DFT results

| Compound | Space group | Case | Theory | Result |
|---|---|---|---|---|
| HfN | #225 | Br interstitial, most stable site, Br takes a site of N and pushes that atom out, Br next to 4 N and 6 Hf, host N displaced off the lattice sites | DFT (r2SCAN) | shortest Br-N distance 2.34 Å; shortest Br-Hf distance 2.42 Å; distance of Br from the nearest ideal N site (a vacated one) 0.37 Å |
| TiAlN₂ | #141 | Br at a vacancy trap on the Al sublattice, Br with 6 N, 3 Ti and 1 Al nearest neighbours, one Ti moved onto an Al site (Ti_Al antisite) | DFT (r2SCAN) | shortest Br-N distance 2.23 Å; shortest Br-Ti distance 2.45 Å; shortest Br-Al distance 2.71 Å; distance of Br from the nearest ideal Ti site (a vacated one) 0.51 Å |